Simulation summary

Ag$_{3}$SbF$_{12}$ (P-1, #2), point defect Va$_\text{F}$ (q = 0) (site 2 of 6), supercell of 32 atoms
functional: r2SCAN
remark: doubtful
net spin moment of the cell: 1 μB

Ta3B2 (P4/mbm)
functional: PBEsol
density of states within about 0.4 eV of the Fermi level: 0.280 states/eV per atom

FeNi$_{3}$B$_{2}$ (Fmm2, #42)
functional: r²SCAN+rVV10
density of states within about 0.4 eV of the Fermi level: 0.674 states/eV per atom
spin polarisation near the Fermi level: -39.29 %
largest spin moment on one atom: 2.496 μB

KInAs (P-1, #2)
functional: r2SCAN
mean electron mass: 0.19 m_e

BaCuSbSe$_{3}$(010) (P2$_{1}$/m, #11), slab thickness = 8.2 Å
functional: LDA
ionization energy: 4.43 eV

rhombohedral potassium niobate, point defect Se$_\text{O}$, sublattice concentration 1/21
functional: mBEEF
remark: doubtful: it includes the strain energy of another functional's geometry
substitution energy: 4.29 eV

Zr$_{2}$BN (Cmcm, #63)
functional: r²SCAN+SOC
remark: doubtful: it includes the strain energy of another functional's geometry
energy of formation: -1.38 eV/atom

Ir$_{2}$Co(100) (C2/m, #12), slab thickness = 4.7 Å
functional: SOGGA
remark: doubtful: it includes the strain energy of another functional's geometry
surface energy: 3.52 J/m2